Computed values

Calculations on Ga2AlP3 (I-4m2) with DFT (PBEsol) yield an elastic constant C13 of 62.28 GPa, an elastic constant C33 of 132.1 GPa, an elastic constant C44 of 63.94 GPa, a Poisson's ratio (Hill average) of 0.254, a Vickers hardness (empirical estimate) of 7.595 GPa and a longitudinal speed of sound in a polycrystal of 6.561 km/s.

Calculations on a sheet of WS2 (+2% uniaxial strain in its plane, at right angles to a shortest lattice vector) with PW91 yield a calculated band gap of 1.6 eV.